First-principles data

Task: estimate the B2GP-PLYP-D3(BJ)//ωB97X-D3(BJ) result for the gas-phase dissociative electron attachment e⁻ + HfEt(NMe2)3 → HfEt(NMe2)2 + NMe2⁻ (remark: not checked against measurements).
Answer: thermochemical threshold energy at 0 K 3.87 eV

Q: What does r2SCAN molecular dynamics give for one impact of a neutral 35 eV Ar atom on fluorine-terminated silicon (100) in the 2×1 reconstruction (one F at each end of every dimer) (incident along the normal, aimed at a point 0.1 Å from the highest Si atom, on a line that passes 0.59 Å from F 1.5 Å above the top and 0.10 Å from Si at the top, slab at 0 K, depths below the host's highest atom, negative above it) (remark: one trajectory, not a mean)?
A: The gain in potential energy (at 1 fs) is -0.01 eV, the gain in potential energy (at 6 fs) is 0.13 eV, the gain in potential energy (at 11 fs) is 1.83 eV, the gain in potential energy (at 16.4 fs) is 9.75 eV, the gain in potential energy (at 19 fs) is 11.51 eV and the gain in potential energy (at 23.9 fs) is 5.22 eV.

Q: What does r2SCAN meta-GGA give for an O atom (bonded to 1 Ga and 3 Zn; 2.78 Å from the defect) at interstitial H (charge -1; as H on metal; nearest metals Zn at 1.6 Å, Zn at 1.8 Å, In at 2.7 Å, Zn at 3.2 Å and Zn at 3.6 Å) in amorphous InGaZnO4 (cooled at 270 K/ps) (remark: not checked against measurements; a learned potential made the glass; the structure isn't a minimum in HSE06; usually not the lowest form at this charge; without the cell's charged background, about 0.2 eV higher per unit of positive charge; with the core hole its sign may differ)?
A: The initial-state O 1s binding-energy shift (relative to its element's mean in the defect-free film) is -0.30 eV and the initial-state O 1s binding-energy shift (relative to the same atom without the defect) is -0.22 eV.

Q: What does ωB97M-V//ωB97X-D3(BJ) give for the gas-phase dissociation GeMe3Et⁺ → GeMe2Et⁺ + CH3 (remark: not checked against measurements)?
A: The dissociation energy at 0 K is 1.09 eV.

Task: estimate the r2SCAN on r2SCAN+rVV10 geometries result for a Si atom (bonded to N and 3 C; one of 2 alike) of intact adsorbed SiMe3(NHSiMe3) on bare monoclinic ZrO2(-111) (coverage 0.75 per nm²) (remark: at best metastable, as a reacted form is lower).
Answer: Bader charge of Si (ground state) 2.85 e, Bader charge of Si (with the core hole, counting its charge) 2.08 e, adsorbate's gain of Bader electrons with the core hole (which overstates the charge transfer) 0.12 and range of the initial-state Si 2p3/2 shifts over the like atoms (highest less lowest) 0.20 eV

Task: estimate the a mean-field microkinetic model on rev-vdW-DF2 (worse than guessing on published processes) result for the TiI4/purge/Si3H8/purge sequence for thermal ALD of TiSi2 on Si-terminated C49-TiSi2(021) (cell with a < c < b) (doses: 10 Pa for 2 s then 100 Pa for 10 s, with 5 s purges) (remark: this model missed its lab check; some by-products' volatility is assumed; no growth of TiSi2; that may be false, as this functional puts deposition too far uphill; not yet steady).
Answer: net Si growth per cycle (100 °C) 0.00 atoms/nm² and net Ti growth per cycle (100 °C) 0.00 atoms/nm²

Task: estimate the r2SCAN meta-GGA result for a Ga atom (bonded to 5 O; to 4 O without the defect; 2.97 Å from the defect) at an O vacancy holding two H (charge 0; as two H on metals; the missing O was bonded to 2 Ga and 1 Zn; nearest metals Zn at 1.9 Å, Ga at 1.9 Å, Ga at 2.1 Å, Ga at 3.0 Å and Ga at 3.1 Å) in amorphous In-Ga-Zn oxide (In:Ga:Zn = 1:1:4) (remark: not checked against measurements; a learned potential made the glass; includes a lasting rearrangement of the glass; with the core hole its sign may differ).
Answer: initial-state Ga 1s binding-energy shift (relative to its element's mean in the defect-free film) 0.09 eV and initial-state Ga 1s binding-energy shift (relative to the same atom without the defect) -0.24 eV

Q: What does ωB97M-V//ωB97X-D3(BJ) give for the gas-phase dissociative electron attachment e⁻ + Te(iPr)2 → Te(iPr)⁻ + iPr (remark: not checked against measurements)?
A: The thermochemical threshold energy at 0 K is 0.30 eV.

Task: estimate the r2SCAN meta-GGA result for an O atom (bonded to 1 Ga and 3 Zn; 2.96 Å from the defect) at an O vacancy holding one H (charge -1; as H on metal; the missing O was bonded to 1 In, 1 Ga and 1 Zn; nearest metals Ga at 2.1 Å, Zn at 2.3 Å, Zn at 3.1 Å, In at 3.4 Å and Zn at 3.5 Å) in a-InGaZnO (In:Ga:Zn = 1:3:6) (remark: such values missed their lab check; a learned potential made the glass; it may ionize in a larger cell; metals trap two of the electrons, and in HSE06 such forms are almost never as stable as charge +1).
Answer: quadrupole coupling C_Q of ¹⁷O -1.58 MHz and field-gradient asymmetry η 0.14

Task: estimate the DFT (PBEsol) result for the C11b MoSi2(110) / 4 atomic planes of rock-salt TiN(001) / C11b MoSi2(110) junction (bottom-up layer order, 6:12:6 surface meshes in the common cell, largest strain 2.5%, in-plane misorientation of close-packed rows 3° between layers 1 and 2 and 3° between layers 2 and 3) (remark: the same calculation in r2SCAN missed its lab check; an idealized interface).
Answer: work of adhesion (between the TiN and the upper MoSi2) 1.46 J/m²

Q: What does r2SCAN meta-GGA give for an O atom (bonded to 2 In and 2 Ga; 3.87 Å from the defect) at interstitial H (charge +1; as a hydroxyl; nearest metals Ga at 2.5 Å, Ga at 2.5 Å, In at 2.6 Å, Ga at 2.9 Å and Ga at 3.3 Å) in a-InGaZnO (In:Ga:Zn = 1:2:1) (remark: such values missed their lab check; a learned potential made the glass)?
A: The quadrupole coupling C_Q of ¹⁷O is 3.09 MHz and the field-gradient asymmetry η is 0.09.

Q: What does PBEsol + Landauer transport give for silicon at a Σ3 (110) twist grain boundary in body-centered cubic molybdenum (substitutional solute on the Mo site, 4.75 atoms nm⁻²) (remark: the same calculation in r2SCAN missed its lab check on pure metals' clean boundaries; may not be converged)?
A: The specific resistance added to the clean boundary's is 0.265 fΩ m², the specific resistance is 1.01 fΩ m², the mean electron reflection probability is 54.7 % and the Landauer conductance per area is 0.5434 ×10¹⁵ S/m².

Q: What does rev-vdW-DF2 give for Mo(NtBu)2(NMe2)2 adsorbed on bare Ru(0001) (not dissociated, surface concentration 0.63E14 cm-2) (remark: partly dissociated, with a bond stretched by over 18%)?
A: The shortest bond from adsorbate Mo to surface Ru is 2.34 Å.

Task: estimate the HSE06 hybrid DFT result for boron at an interstitial site in cristobalite-like GeSe2 [I-42d] (remark: the guest may have taken a host atom's site).
Answer: distance from the B atom to its nearest neighbour, Se (charge +2) 2.02 Å and distance from the B atom to its nearest neighbour, Se (charge +1) 2.01 Å

Q: What does r2SCAN-D4//ωB97X-D3(BJ) give for the gas-phase dissociative ionization e⁻ + ZnCl(OEt) → ZnCl⁺ + OEt + 2 e⁻ (remark: not checked against measurements; a structure keeps a stray imaginary mode)?
A: The thermochemical threshold energy at 0 K is 12.45 eV.

Q: What does r2SCAN meta-GGA give for monoclinic P21/c Hf0.5Zr0.5O2 with 6.25% cation-site Ca doping and 3.12% of O sites vacant for charge compensation (zero pressure, one Hf15Zr15Ca2O62 SQS) (remark: not checked against measurements)?
A: The calculated band gap (counting any defect levels) is 4.24 eV.

Task: estimate the r2SCAN-D4//ωB97X-D3(BJ) result for the O-loss channel forming Pt(OH)⁻ in DEA to gaseous PtO(OH) (remark: not checked against measurements).
Answer: thermochemical threshold energy at 0 K 3.09 eV

Task: estimate the PBE0-D3(BJ)//ωB97X-D3(BJ) result for the gas-phase ion-pair formation e⁻ + SiEt(OMe)3 → Si(OMe)3⁺ + C2H5⁻ + e⁻ (remark: not checked against measurements).
Answer: thermochemical threshold energy at 0 K 10.34 eV

Q: What does r2SCAN meta-GGA give for Al-terminated C2/m CuAl(001) with one adsorbed F atom per cell (cut with its top layer 0.22 Å above the next (Al) layer, termination variant 1, 146 Å² surface cell, cell with β = 125°) (remark: the bare face reconstructs in this cell)?
A: The mean Al-F bond length between added atoms and the substrate is 1.67 Å.

Task: estimate the r2SCAN+rVV10 result for Ta adatom on free-standing 1H-WS2 monolayer with a W monovacancy (adsorption site, 80-atom periodic sheet).
Answer: highest filled level relative to the vacuum (on the atom's side) -5.91 eV and lowest empty level relative to the vacuum (on the atom's side) -5.76 eV

Task: estimate the RPBE on r2SCAN geometries result for an excess Rh atom in non-crystalline Ti38B25N37 (inserted into the largest voids, then relaxed, average over sites) (remark: not checked against measurements; a learned potential made the glass).
Answer: solution energy (against bulk Rh) 0.24 eV

Task: estimate the LC-ωPBE-D3(BJ)/SMD//B3LYP-D4 result for the aqueous cleavage of the Si-N bond of Si(OH)3-N(CH3)2 (a cluster model of SiCN) by water (3 further explicit waters, in pure water, associative path) (remark: this method missed its lab check; the change with temperature is unreliable; ωB97M-V's Si-N barriers are far below those from measured etch rates).
Answer: log10 of the Eyring rate per bond in s⁻¹ (80 °C, in pure water) 3.9 and log10 of the Eyring rate per bond in s⁻¹ (160 °C, in pure water) 3.8

Task: estimate the transition-state theory on HSE06-D3(BJ)//r2SCAN+rVV10 result for the reaction Ru(PhEt)(Et-chd) → Ru(PhEt)* + Et-chd (with further changes of bonds; Ru(PhEt)(Et-chd) = (1-ethyl-1,4-cyclohexadiene)(ethylbenzene)ruthenium) on OH-terminated amorphous SiO2 (4.1 OH nm⁻²) (A = 1.45 nm², P = 10 Pa) (remark: r2SCAN+rVV10 missed its lab check on sticking probabilities; a higher saddle may lie on the way; a lower path may exist; one patch of a glass that a learned potential made; other bonds change too; the adsorbed and transition states count from slightly different forms of the surface; the adsorbed product is no minimum; the products lie above the transition state; the slab has a lower form).
Answer: log10 of the net rate per site in s⁻¹, ignoring competing reactions (150 °C) -6.4, log10 of the net rate per site in s⁻¹, ignoring competing reactions (250 °C) -5.4, log10 of the net rate per site in s⁻¹, ignoring competing reactions (350 °C) -4.9 and log10 of the net rate per site in s⁻¹, ignoring competing reactions (450 °C) -4.5

Task: estimate the PBE0-D3(BJ) result for gaseous SiCl3OC(CH3)(CHC(CH3)(O)).
Answer: shortest C-H distance 1.080 Å, longest C-H distance 1.09 Å, shortest C-C distance 1.370 Å, longest C-C distance 1.49 Å, shortest C-O distance 1.260 Å and longest C-O distance 1.30 Å

Q: What does scalar-relativistic LDA give for the La–Bi pair (neutral atoms, isolated) (lowest-lying state found, unrestricted orbitals) (remark: unlike r2SCAN's)?
A: The net number of unpaired spins (0.7 Å apart) is 4 and the net number of unpaired spins (2.2 Å apart) is 0.00.

Task: estimate the scalar-relativistic r2SCAN result for the Nb–Pd pair (neutral atoms, isolated) (lowest-lying state found, unrestricted orbitals).
Answer: expectation value of S² (1.3 Å apart) 3.76, expectation value of S² (1.4 Å apart) 3.76, expectation value of S² (1.5 Å apart) 3.76, expectation value of S² (1.6 Å apart) 3.76, expectation value of S² (1.8 Å apart) 3.77 and expectation value of S² (2 Å apart) 3.78

Task: estimate the HSE06 hybrid DFT result for klockmannite CuSe [P63/mmc] (r2SCAN structure).
Answer: product ρλ of resistivity and mean free path (constant mean free path, along a) 17.7 ×10⁻¹⁶ Ω m², product ρλ of resistivity and mean free path (constant mean free path, along c) 110 ×10⁻¹⁶ Ω m² and product ρλ of resistivity and mean free path (constant mean free path, from the conductivity's mean over directions) 24.6 ×10⁻¹⁶ Ω m²

Q: What does r2SCAN ΔSCF give for an In atom (neighbours O at 2.09, 2.18, 2.22, 2.27 and 2.43 Å; H at 1.80 Å; nearest metal In at 3.08 Å; 1.8 Å from the defect) at an O vacancy holding two H (charge +2; as one H on metal and a hydroxyl; the missing O was bonded to 3 In; nearest metals In at 2.1 Å, In at 2.5 Å, Zn at 2.8 Å, In at 2.9 Å and Zn at 3.4 Å) in a-InGaZnO (In:Ga:Zn = 4:2:3) (remark: not checked against measurements; a learned potential made the glass; without the cell's charged background, about 0.2 eV higher per unit of positive charge)?
A: The core-level In 3d binding-energy shift (relative to its element's mean in the defect-free film) is 0.08 eV.

Q: What does r2SCAN+rVV10//rev-vdW-DF2 give for the reaction NiCl* → Ni* + Cl* on Al/Ni-terminated NiAl(110) precovered with 6.4 CH per nm² (slab area 0.94 × 10⁻¹⁴ cm² per cell) (remark: the same calculation in rev-vdW-DF2 missed its lab check on clean surfaces' barriers; the surface itself rearranges; the layer rearranges into a lower form than its reference; the layer has a lower arrangement that the search missed; counts from the reactant's rearranged layer)?
A: The activation barrier from the adsorbed reactant is 0.30 eV.

Task: estimate the LC-ωPBE-D3(BJ)/SMD//B3LYP-D4 result for water-induced Si–Ge bond scission in aqueous Si(GeH3)2F-GeH3 (a molecular model of SiGe) (neat H₂O, associative path, 3 added explicit H₂O) (remark: this method missed its lab check).
Answer: Gibbs energy of the reactant complex relative to the separated reactants (25 °C) 20.3 kJ/mol, Gibbs energy of the first transition state relative to the separated reactants (Si-O forms and 2 H transfers, 25 °C) 68.0 kJ/mol, Gibbs energy of the first intermediate relative to the separated reactants (adduct, 25 °C) 68.7 kJ/mol, Gibbs energy of the second transition state relative to the separated reactants (Si-Ge breaks, 25 °C) 97.8 kJ/mol, Gibbs energy of the second intermediate relative to the separated reactants (with the bond broken and a new group on the center, 25 °C) 83.9 kJ/mol and Gibbs energy of the third transition state relative to the separated reactants (2 H transfers, 25 °C) 79.7 kJ/mol

Q: What does HSE06+D3(BJ) give for H_i near the a-HfO2/1L-MoS2 interface (0.3 Å into the monolayer MoS2 from interface 1, bonded to 1 O at charge +1, bonded to 1 Hf at charge -1) (remark: one site in one model; its depth differs with its charge; this method missed its lab check)?
A: The effective correlation energy U (charge 0) is -2.60 eV.

Q: What does HSE06 on r2SCAN geometries give for an In atom (neighbours O at 2.08, 2.13, 2.17, 2.18, 2.25 and 2.36 Å; nearest metal Ga at 2.98 Å; 6.02 Å from the defect) at an O vacancy holding one H (charge 0; as H on metal; the missing O was bonded to 2 In and 1 Ga; nearest metals Ga at 1.6 Å, In at 2.2 Å, In at 2.7 Å, Ga at 3.1 Å and Ga at 3.4 Å) in amorphous In-Ga-O with In:Ga = 1:2 (remark: a learned potential made the glass; this form is never the stable one in HSE06)?
A: The net s spin on the atom (in its PAW sphere) is 0.008 electrons, the net p spin on the atom (in its PAW sphere) is 0.005 electrons and the net d spin on the atom (in its PAW sphere) is 0.002 electrons.